DFT results

YInN2 (R-3m) was studied in PET-OMat-S (machine-learned potential), where its B0 equals 152 GPa. MoNbSi2 (No. 166) was studied in PET-OMat-S (machine-learned potential), where its B0 equals 141 GPa. As measured, Te (P3121) has a bulk modulus of 23 GPa (298 K). Within DFT-PBEsol, trigonal tellurium (No. 152) is found to have a B0 of 37 GPa. Within PET-MAD-S 1.6 (machine-learned potential), Hg5S3Se2 (R3m) is found to have a B0 of 50 GPa. double perovskite cesium sodium yttrium chloride was studied in DFT-PBEsol, where its B0 equals 21 GPa. In experiments on W (Im-3m), the bulk modulus is 310 GPa (soft). Within CHGNet 0.3.0 (machine-learned potential), tungsten (W) is found to have a B0 of 264 GPa. Within SevenNet-0 (machine-learned potential), ordered HgS0.5Se0.5 (No. 156) is found to have a B0 of 44 GPa. WMo2N3 (No. 187) was studied in PET-OMat-S (machine-learned potential), where its B0 equals 350 GPa.